First-principles data

compound, space group, system, theory, remark, result
AsCa4ClSe2, I4/mmm, -, r2SCAN meta-GGA, doubtful, hole mass (harmonic mean over directions) 0.613 m_e
AlPd2, I4/mmm, -, HSE06 hybrid DFT, -, calculated band gap 0.00 eV
Ca3Tl3SeS2Cl3, Cm, +2% uniaxial strain along [100], HSE06+BSE, -, refractive index at 589 nm with excitons 2.514
intermetallic NbAg2, P6/mmm, -, HSE06 hybrid DFT, -, calculated band gap 0.00 eV